Formula & Case & Theory & Remark & Energy of segregation from the same kind of site in bulk TiSi2 to the most stable site (negative if bound) [eV] \\
\hline
P substitutionals on Si sites at the (101) TB in C54 TiSi2 & 1.24 solute atoms per nm², axes named a < b < c & r2SCAN & not checked against measurements; the solute's site lies off the boundary plane & 0.10 \\